Computed values

Q: What does r²SCAN give for NiSiSb (P21/c)?
A: The atomic volume is 17 Å³/atom.

Task: estimate the r²SCAN result for Al$_{3}$B$_{2}$ (Cmmm, #65).
Answer: atomic volume 11 Å³/atom

Task: estimate the r²SCAN result for Y$_{2}$FeSn$_{4}$ (Amm2, #38).
Answer: atomic volume 24 Å³/atom

Task: estimate the r2SCAN+rVV10 result for Sn$_{2}$SiO$_{4}$ (P2, #3).
Answer: atomic volume 15 Å³/atom

Task: estimate the r2SCAN+rVV10 result for Ta$_{3}$SiBi$_{2}$ (P1, #1) (nonmagnetic calculation).
Answer: atomic volume 23 Å³/atom

Q: What does r²SCAN give for Ti$_{3}$CoN (Pm-3m, #221)?
A: The atomic volume is 13 Å³/atom.

Task: estimate the r2SCAN+rVV10 result for LaBiZnO$_{4}$ (Pca2$_{1}$, #29).
Answer: atomic volume 15 Å³/atom

Task: estimate the r2SCAN+rVV10 result for HfMo2O5 (C2/c).
Answer: atomic volume 11 Å³/atom